Computed values

Crystal  Symmetry  System  Functional  Remark  Result
adsorbed CN on the (111) surface of rhodium  -  surface cell area 1.01 nm²  optB88-vdW//rev-vdW-DF2  -  average formation energy per adsorbate at a coverage of 9.9 nm⁻², relative to gas-phase CH$_{4}$, NH$_{3}$ and H$_{2}$ 2.78 eV; average formation energy per adsorbate at a coverage of 10.9 nm⁻², relative to gas-phase CH$_{4}$, NH$_{3}$ and H$_{2}$ 2.91 eV; average formation energy per adsorbate at a coverage of 12.9 nm⁻², relative to gas-phase CH$_{4}$, NH$_{3}$ and H$_{2}$ 3.17 eV; average formation energy per adsorbate at a coverage of 15.9 nm⁻², relative to gas-phase CH$_{4}$, NH$_{3}$ and H$_{2}$ 3.63 eV
clean Ir(111) surface after uptake of 3.9 Br atoms/nm²  -  0.76 nm² surface cell  r2SCAN+rVV10  -  number of severed backbonds in the slab cell 0.0
AlN(10-10), with one NH2 on each top Al and one H on each top N  -  Si atom (in C3H9Si; bonded to 3 C, and to N of the surface) of the adsorbed product of the step N-H* + SiMe3(NMe2) → N-SiMe3* + HNMe2, coverage 1.08 per nm²  PBEsol ΔSCF on r2SCAN+rVV10 geometries  not checked against measurements; the product may have lower forms  Si 2p3/2 core-level shift relative to Si bonded to N and 3 C in gas-phase SiMe3(NMe2) -1.27 eV
W(110) with 3.5×10¹⁴ Cl/cm² on its terrace  -  etch step *WOCl + *Cl → WOCl2(g) (the W is an adatom, and takes Cl from the terrace), 1.13 nm² surface cell  transition-state theory on r2SCAN+rVV10  not checked against measurements; the products lie above the transition state  log10 of the rate coefficient for barrier crossing in s⁻¹ at 25 °C -5.6; log10 of the rate coefficient for barrier crossing in s⁻¹ at 250 °C 2.6; log10 of the rate coefficient for barrier crossing in s⁻¹ at 600 °C 6.9
hydroxylated α-cristobalite SiO$_{2}$(101) (4.9 OH/nm², single silanols)  -  etch step (*O)2Si(OH)2 + H2O(g) → (*O)Si(OH)3 + *OH (H2O breaking the Si-O back bond, with a neighbouring group of the surface as the proton's relay; once the site has reacted with 1 H2O), 1.63 nm² surface cell  transition-state theory on HSE06-D3(BJ)//r2SCAN+rVV10 with a ωB97M-V cluster correction  r2SCAN+rVV10 missed its lab check on barriers; a higher saddle may lie on the way  common logarithm of the rate in s⁻¹ per empty site for crossing the barrier from the gas at 1 Torr and 25 °C -22.3; common logarithm of the rate in s⁻¹ per empty site for crossing the barrier from the gas at 1 Torr and 250 °C -12.4; common logarithm of the rate in s⁻¹ per empty site for crossing the barrier from the gas at 1 Torr and 600 °C -7.0; base-10 logarithm of the first-order rate constant in s⁻¹ for reaction of the adsorbed reactant at 25 °C -21.9; base-10 logarithm of the first-order rate constant in s⁻¹ for reaction of the adsorbed reactant at 250 °C -7.6; base-10 logarithm of the first-order rate constant in s⁻¹ for reaction of the adsorbed reactant at 600 °C -0.1
AlMe2Cl on clean RuAl(110)  -  intact molecule, surface coverage 1.00 nm^-2  r2SCAN+rVV10  at best metastable, as a reacted form is lower in r2SCAN+rVV10  surface deformation energy 0.27 eV; adsorbate distortion energy 1.42 eV; interaction energy (E$_{int}$) of the distorted fragments, adsorbate and surface -3.90 eV; ΔE$_{c}$,nl on adsorption (nonlocal dispersion term) -0.47 eV
gaseous AlHI⁺  -  singlet, cation of: hydridoiodoaluminium  ωB97X-D3(BJ)  -  Hirshfeld charge of the aluminum atom 0.86 e; Hirshfeld charge of the hydrogen atom -0.04 e; Hirshfeld charge of the iodine atom 0.18 e
gas-phase reaction [GaCl2(OH)]2 → 2 GaCl2(OH)  -  -  a collision-limit estimate on PBE0-D3(BJ)  not checked against measurements  upper-limit estimate of log10(k$_{∞}$ / s⁻¹) at T = 200 °C -1.3; upper-limit estimate of log10(k$_{∞}$ / s⁻¹) at T = 300 °C 2.5; upper-limit estimate of log10(k$_{∞}$ / s⁻¹) at T = 400 °C 5.2
tetragonal MoSi$_{2}$  I4/mmm, No. 139  C11b crystal, shear plane (001), shear direction [110], cell otherwise free to relax  RPBE  not checked against measurements  engineering shear strain γ$_{m}$ corresponding to the stress maximum 24.5 %
hydrogen-covered Si(001)-(2×1) surface, apart from the reaction site, with one germanium atom in the nearest equivalent top-layer site that has no bond to the reaction site  -  reaction Cl* + H* → HCl(g) (recombinative desorption) at neighbouring atoms of two dimers in one row (Si-Cl and Si-H), 2.36 nm² surface cell  HSE06-D3(BJ)//r2SCAN+rVV10  not checked against measurements  reaction energy with products at infinite separation 3.15 eV; reaction energy, final state = products on the surface before desorption 3.07 eV; energy of desorption of the gaseous product 0.09 eV
Si–Si scission by H2O(l) at SiF$_{2}$-Si in a Si(100) cluster model (edge site, H-terminated Si10 cage)  -  associative pathway in pure water, 3 extra explicit H2O  LC-ωPBE-D3(BJ)/SMD//B3LYP-D4  this method missed its lab check; the change with temperature is unreliable  log10 of the per-bond transition state theory rate in s⁻¹ at 80 °C in pure H2O 1.0; log10 of the per-bond transition state theory rate in s⁻¹ at 160 °C in pure H2O 1.7
r-TiO$_{2}$ (rutile phase)  -  (001) film biaxially strained by -1%, space group P42/mnm, indexed on the ideal rutile cell with a ≤ b  DFT-LDA  the same calculation in PBEsol on the r2SCAN+rVV10 structure missed its lab check  clamped-ion permittivity ε$_{∞}$,a 7.54; ε^∞_bb 7.54; optical permittivity ε$_{∞}$ along c 8.80
cubic Al  Fm-3m, No. 225  oxygen interstitial, most stable position, O coordination: 4 Al  r2SCAN meta-GGA  -  closest O-Al contact 1.87 angstrom; shortest distance from O to any Al site of the undistorted host lattice 1.73 angstrom
low-density amorphous InGaZnO$_{4}$ (5.24 g/cm³)  -  O atom (bonded to 1 In, 1 Ga and 2 Zn; 3.01 Å from the defect) at an O vacancy holding one H (charge +1; as H on metal; the missing O was bonded to 1 Ga and 2 Zn; nearest metals Ga at 1.9 Å, Zn at 2.1 Å, Zn at 2.2 Å, Zn at 3.0 Å and Ga at 3.0 Å)  r2SCAN meta-GGA  not checked against measurements; a learned potential made the glass; includes a lasting rearrangement of the glass; without the cell's charged background, about 0.2 eV higher per unit of positive charge; with the core hole its sign may differ  initial-state contribution to the O 1s binding energy shift from the average over O atoms in the defect-free film 0.47 eV; defect-induced initial-state shift in the O 1s binding energy of the same atom 0.20 eV
non-crystalline Ga$_{2}$O$_{3}$  -  Ga atom (bonded to 4 O; to 5 O without the defect; 3.38 Å from the defect) at an O vacancy (charge 0; the missing O was bonded to 4 Ga; nearest metals Ga at 1.4 Å, Ga at 2.0 Å, Ga at 2.1 Å, Ga at 2.2 Å and Ga at 3.4 Å)  r2SCAN meta-GGA  such values missed their lab check; a learned potential made the glass  ⁷¹Ga quadrupolar coupling constant C_Q -20.1 MHz; η (EFG) 0.64
product-side complex on the gas-phase ligand-exchange pathway from IrF$_{6}$ + Zn(C$_{2}$H$_{5}$)$_{2}$ to Ir(C$_{2}$H$_{5}$)F$_{5}$ + Zn(C$_{2}$H$_{5}$)F  -  total spin 3/2  ωB97X-D3(BJ)  -  Zn-F bond distance (bond that forms during the reaction) 1.78 angstrom; zinc-fluorine bond order from Mayer analysis for the bond that the reaction forms 0.82